Computed values

Compound	Space group	System	Method	Remark	Result
In2Po5	C2/m, No. 12	sheet, 1 layer	r2SCAN+D3(BJ)	-	theoretical Eg^dir 1.346 eV
AlB3N3As	Pm, No. 6	S-on-N substitution (site 3 of 3), 1 in 12	vdW-DF-cx	-	density of states within about 0.4 eV of the Fermi energy 0.179 states/eV per atom
Y3ZrRh4	P4/mmm	neutral Zr vacancy, 32-atom cell, from the pure elements	DFT (PBEsol)	-	E_f 3.4 eV
calcium magnesium germanide (CaMgGe)	P4/nmm, No. 129	Sb-on-Ge substitution, 1 in 8	r2SCAN meta-GGA	-	energy of substitution -0.2 eV
InGa3P2As2	P3m1, No. 156	neutral P on the As site (next to 4 Ga), 32-atom cell	HSE06 hybrid DFT	-	theoretical largest gap near EF 1.440 eV; theoretical E_LUMO − E_HOMO 1.440 eV
MgCu2GeTe4	I-42m, No. 121	As-on-Te substitution, 5% As	r2SCAN meta-GGA	-	a 6.139 Å; c-axis lattice parameter 11.91 Å; mean dopant-site bond length (CN = 4) 2.425 Å; relative change in volume per atom -1.379 %
lanthanum iridium zinc boride (LaIr2Zn2B)	P4/mmm, No. 123	neutral Zn on the B site, 24-atom cell	HSE06 hybrid DFT	-	density of states within about 0.4 eV of the Fermi energy 0.276 states/eV per atom
magnesium gallium aluminum nitride (Mg3GaAlN4)	Cc, No. 9	neutral Mg vacancy (site 1 of 3), 36-atom cell	DFT (PBEsol)	doubtful: the moment doesn't fit the electron count, so bands are partly filled on this k-mesh	total spin moment per cell 0.740 Bohr magnetons; largest single-site spin moment (m_max) 0.095 Bohr magnetons
barium lanthanum palladium antimonide (BaLaPd2Sb2)	P-3m1, No. 164	(11-20) surface plane, 4.6 Å film	r2SCAN+SOC	doubtful: it includes the strain energy of another functional's geometry	specific surface energy 0.9 J/m²
Ti2Ga5	P4/mbm	neutral Ga-on-Ti antisite, 42-atom cell	r2SCAN+SOC	-	density of states within about 0.4 eV of the Fermi energy 0.476 states/eV per atom
CrZrCN	R3m	(11-20) surface, 6.3 Å film	r2SCAN meta-GGA	not the ground state	density of states within about 0.2 eV of the Fermi energy 0.426 states/eV per atom; spin polarization ratio near the Fermi energy 20.69 %; largest single-site spin moment (m_max) 2.082 Bohr magnetons
Ga3Al3N5P	Pm, No. 6	neutral N vacancy (site 4 of 5), 24-atom cell	r2SCAN meta-GGA	-	mean outward relaxation of the nearest neighbours around the defect -0.018 Å; maximum atomic displacement in the host lattice 0.244 Å
RuRhAl12	Amm2	neutral B interstitial, 28-atom cell, from the pure elements	HSE06 hybrid DFT	doubtful: it includes the strain energy of another functional's geometry	E_f 1.4 eV
lanthanum titanium germanide (LaTiGe)	P4/nmm, No. 129	-	DFT (PBEsol)	-	E_f -0.6 eV/atom
BiSbAs2	Pm, No. 6	neutral Bi on the Sb site, 32-atom cell	r2SCAN meta-GGA	-	mean outward relaxation of the nearest neighbours around the defect 0.076 Å; maximum atomic displacement in the host lattice 0.077 Å
Rb2CdF2Cl2	I4/mmm	(100) surface, 4.6 Å film	DFT (PBEsol)	-	theoretical Eg^dir 4.221 eV